[ωB97M-V//r²SCAN+rVV10] Zr(NEtMe)4 adsorbed on bare GaAs(110), 0.55 intact molecules per nm² (remark: the same calculation in r2SCAN+rVV10 missed its lab check): adsorption energy (negative if bound) = -2.26 eV
[optB88-vdW//rev-vdW-DF2] H2O adsorbed on Ru(0001) precovered with 3.1 Me-amd per nm², 1.59 nm² cell, Me-amd: N,N'-dimethylacetamidinate (remark: the same calculation in rev-vdW-DF2 missed its lab check on clean surfaces): adsorption energy E_ads (negative = bound) = -0.50 eV
[optB88-vdW//rev-vdW-DF2] CoCp(CO)2 adsorbed on Co/Si-terminated CoSi(100) precovered with 2.6 N(CH3)2 per nm², simulation cell of 1.56 nm² in the surface plane (remark: the same calculation in rev-vdW-DF2 missed its lab check on clean surfaces; an adsorbed state may be short-lived): adsorption energy E_ads (negative = bound) = -1.91 eV, weakening of adsorption relative to the clean surface (positive if weaker) = 0.36 eV
[HSE06-D3//r²SCAN+rVV10] benzene adsorbed on bare monoclinic HfO2(-111), 0.76 intact molecules per nm²: adsorption energy (negative if bound) = -1.04 eV
[optB88-vdW//rev-vdW-DF2] CO-precovered Mo(110) (10.7 CO per nm²) with adsorbed N2O, simulation cell of 1.12 nm² in the surface plane (remark: the same calculation in rev-vdW-DF2 missed its lab check on clean surfaces; an adsorbed state may be short-lived): adsorption energy E_ads (negative = bound) = -1.18 eV
[rev-vdW-DF2] Si2H6 adsorbed at 5.7 CO nm⁻² precoverage on the Ni-terminated δ-Ni2Si(100) surface (axes b<a<c), simulation cell of 1.05 nm² in the surface plane (remark: this method missed its lab check on clean surfaces; an adsorbate has partly split; it may split as it lands): adsorption energy E_ads (negative = bound) = -1.51 eV, weakening of adsorption relative to the clean surface (positive if weaker) = 1.49 eV
[rev-vdW-DF2] CH3CHCH2 adsorbate on the CoAl(110) slab with mixed Al–Co termination and a pre-existing adlayer of 6.6 AlCl units per nm², simulation cell of 0.91 nm² in the surface plane (remark: this method missed its lab check on clean surfaces): adsorption energy E_ads (negative = bound) = -0.50 eV, weakening of adsorption relative to the clean surface (positive if weaker) = 0.89 eV
[rev-vdW-DF2] NH3 on Cl/Rh(211) at an Cl precoverage of 5.6 atoms/nm², simulation cell of 1.07 nm² in the surface plane (remark: this method missed its lab check on clean surfaces): adsorption energy E_ads (negative = bound) = -1.42 eV, weakening of adsorption relative to the clean surface (positive if weaker) = -0.22 eV
[r²SCAN+rVV10//rev-vdW-DF2] CH2CHCH2-precovered Ir(111) (2.9 CH2CHCH2 per nm²) with adsorbed NH3, simulation cell of 1.03 nm² in the surface plane (remark: the same calculation in rev-vdW-DF2 missed its lab check on clean surfaces): adsorption energy E_ads (negative = bound) = -0.94 eV, weakening of adsorption relative to the clean surface (positive if weaker) = 0.54 eV
[rev-vdW-DF2//r²SCAN+rVV10] CO adsorbed on the unterminated zinc blende ZnS(110) surface, 0.82 intact molecules per nm² (remark: the same calculation in r2SCAN+rVV10 missed its lab check): adsorption energy (negative if bound) = -0.40 eV
[vdW-DF2] H2O2 on unpassivated, bare Pd(111), 0.95 intact molecules per nm² (remark: the same calculation in r2SCAN+rVV10 missed its lab check; at best metastable, as a reacted form is lower in r2SCAN+rVV10): adsorption energy (negative if bound) = -0.38 eV
[rev-vdW-DF2//r²SCAN+rVV10] O3 adsorbate on Ge(111) with a complete Ge–H termination layer, 0.80 intact molecules per nm² (remark: not checked against measurements; at best metastable, as a reacted form is lower in r2SCAN+rVV10): adsorption energy (negative if bound) = -0.77 eV